At the PBEsol level, LaMnAl6 (P4/mmm) (on the lattice of SrMnAl6) shows an average nearest-neighbor distance of 2.632 Å and an average distance from the La site to its 16 nearest neighbors of 3.432 Å.
At the PBEsol level, CaRuPb2O6 (R3) (R3 order with 71% unlike pairs) shows a net magnetization of 0.2 Bohr magnetons per atom.
According to PET-OMat-S (machine-learned potential), CrFeB2 (Cmcm) has a V/N of 8 Å3/atom.
In the lab, InN (P63mc) at ambient pressure shows a density of 6.88 g/cm³. At the r2SCAN level, rock-salt InN (Fm-3m) (at 1 GPa) shows a unit cell dimension a of 4.654 Å, a ρ of 8.489 g/cm3, an average nearest-neighbor distance of 2.327 Å and an average distance from the N site to its 6 nearest neighbors of 2.327 Å.